Computed values

orthorhombic sodium tantalum oxide (012) (Pnma); r2SCAN; surface energy 1.28 J/m²